DFT results

| crystal | space group | case | theory | result |
|---|---|---|---|---|
| Ge2S2SeTe | P3m1 | on the lattice of Sn2S2SeTe | rVV10 | average nearest-neighbor distance ⟨d$_{NN}$⟩ 2.718 Å; mean Ge-site bond distance (CN = 6) 2.778 Å |
| Ta2BeCo3 | R-3m | on the lattice of Ta2BeNb3 | r²SCAN | average nearest-neighbor distance ⟨d$_{NN}$⟩ 2.755 Å; mean Co-site bond distance (CN = 6) 2.615 Å |
| CdGa4Bi4Te | R3m | +3% biaxial strain in the (11-20) plane, other dimensions held | r²SCAN | average nearest-neighbor distance ⟨d$_{NN}$⟩ 2.793 Å; shortest bond length from Cd to its first coordination sphere 2.892 Å; longest center-to-vertex distance in the Cd coordination polyhedron 2.946 Å |
| monoclinic KMgCuS$_2$ | P2/c | sheared by +1.5% between the [001] and [010] axes | r²SCAN | average nearest-neighbor distance ⟨d$_{NN}$⟩ 2.427 Å; shortest bond length from Cu to its first coordination sphere 2.133 Å; longest center-to-vertex distance in the Cu coordination polyhedron 2.135 Å |
| ZnFeSb | P4/nmm | on the lattice of CuFeSb | r²SCAN | average nearest-neighbor distance ⟨d$_{NN}$⟩ 2.643 Å; mean Zn-site bond distance (CN = 9) 2.682 Å |
| orthorhombic ZnSb$_2$ | Immm | at the lattice parameters of MgSb$_2$ | r²SCAN | average nearest-neighbor distance ⟨d$_{NN}$⟩ 2.956 Å; mean Zn-site bond distance (CN = 8) 3.103 Å |
| cubic Cs$_2$CdSnBr$_6$ | Fm-3m | at the lattice parameters of Cs$_2$CdSnCl$_6$ | HSE06 | average nearest-neighbor distance ⟨d$_{NN}$⟩ 2.911 Å; mean Br-site bond distance (CN = 2) 2.721 Å |
| rhombohedral In$_2$GaAlAs$_4$ | R3m | at the lattice parameters of In$_2$GaAlP$_4$ | r²SCAN | average nearest-neighbor distance ⟨d$_{NN}$⟩ 2.417 Å; mean As-site bond distance (CN = 4) 2.465 Å |
| cubic BAs | F-43m | +1.8% shear strain between [110] and [001] | r²SCAN | average nearest-neighbor distance ⟨d$_{NN}$⟩ 2.061 Å; shortest bond length from As to its first coordination sphere 2.061 Å; longest center-to-vertex distance in the As coordination polyhedron 2.085 Å |
| triclinic AgAuN$_4$Te$_2$ | P-1 | uniaxial strain ∥ [010]: +1.5%, transverse dimensions constant | HSE06+D3 | average nearest-neighbor distance ⟨d$_{NN}$⟩ 1.848 Å; shortest bond length from Te to its first coordination sphere 2.565 Å; longest center-to-vertex distance in the Te coordination polyhedron 2.682 Å |
| alpha-B | R-3m | +2.4% (0001) biaxial strain, out-of-plane dimension fixed | r²SCAN | average nearest-neighbor distance ⟨d$_{NN}$⟩ 1.735 Å; shortest bond length from B to its first coordination sphere 1.679 Å; longest center-to-vertex distance in the B coordination polyhedron 2.098 Å |
| WMo8 | I4/mmm | +3.6% biaxial strain in the (100) plane, other dimensions held | r²SCAN | average nearest-neighbor distance ⟨d$_{NN}$⟩ 2.795 Å; shortest bond length from W to its first coordination sphere 2.795 Å; longest center-to-vertex distance in the W coordination polyhedron 2.795 Å |
| MgSrCu2 | P63/mmc | on the lattice of MgLaCu2 | r²SCAN | average nearest-neighbor distance ⟨d$_{NN}$⟩ 2.705 Å; mean Sr-site bond distance (CN = 14) 3.289 Å |
| tetragonal Ag$_2$Cu$_5$Al | I4/mmm | at the lattice parameters of Ag$_2$Zn$_5$Al | r²SCAN | average nearest-neighbor distance ⟨d$_{NN}$⟩ 2.772 Å; mean Cu-site bond distance (CN = 12) 2.775 Å |
| cubic MgLuScIn | F-43m | at the lattice parameters of MgLaScIn | r²SCAN | average nearest-neighbor distance ⟨d$_{NN}$⟩ 3.259 Å; mean Lu-site bond distance (CN = 8) 3.259 Å |
| cubic AuZn$_3$ | Pm-3m | at the lattice parameters of AuNi$_3$ | r²SCAN | average nearest-neighbor distance ⟨d$_{NN}$⟩ 2.590 Å; mean Zn-site bond distance (CN = 12) 2.590 Å |
| tetragonal KLi$_2$SbS$_4$ | I-42m | sheared by +3% between the [110] and [001] axes | r²SCAN | average nearest-neighbor distance ⟨d$_{NN}$⟩ 2.488 Å; shortest bond length from Sb to its first coordination sphere 2.339 Å; longest center-to-vertex distance in the Sb coordination polyhedron 2.347 Å |
| tetragonal Cu$_2$GaScS$_4$ | I-42m | at the lattice parameters of Cu$_2$GaAlS$_4$ | r²SCAN | average nearest-neighbor distance ⟨d$_{NN}$⟩ 2.269 Å; mean Sc-site bond distance (CN = 4) 2.415 Å |
| Lu2Ge2O7 | Fd-3m | on the lattice of Lu2Si2O7 | r²SCAN | average nearest-neighbor distance ⟨d$_{NN}$⟩ 1.901 Å; mean Ge-site bond distance (CN = 6) 1.842 Å |
| tetragonal CaZrCu$_2$ | P4/mmm | at the lattice parameters of CaZrIr$_2$ | r²SCAN | average nearest-neighbor distance ⟨d$_{NN}$⟩ 2.829 Å; mean Cu-site bond distance (CN = 13) 3.024 Å |
| orthorhombic Cd$_2$Zn$_3$S$_2$Se$_3$ | Imm2 | uniaxial strain ∥ [010]: -2.25%, transverse dimensions constant | r²SCAN | average nearest-neighbor distance ⟨d$_{NN}$⟩ 2.444 Å; shortest bond length from S to its first coordination sphere 2.349 Å; longest center-to-vertex distance in the S coordination polyhedron 2.520 Å |
| orthorhombic Mo$_2$PtB$_2$ | Immm | at the lattice parameters of Mo$_2$CoB$_2$ | r²SCAN | average nearest-neighbor distance ⟨d$_{NN}$⟩ 2.006 Å; mean Pt-site bond distance (CN = 4) 2.125 Å |
| tetragonal HfZr$_3$Cu$_2$ | P4mm | at the lattice parameters of HfZr$_3$Au$_2$ | r²SCAN | average nearest-neighbor distance ⟨d$_{NN}$⟩ 2.932 Å; mean Cu-site bond distance (CN = 12) 3.058 Å |
| triclinic Ba$_4$BiAs$_3$O$_{10}$ | P1 | at the lattice parameters of Ba$_4$BiSb$_3$O$_{10}$ | PBEsol | average nearest-neighbor distance ⟨d$_{NN}$⟩ 2.019 Å; mean distance between the As site and its first-shell neighbors 1.922 Å |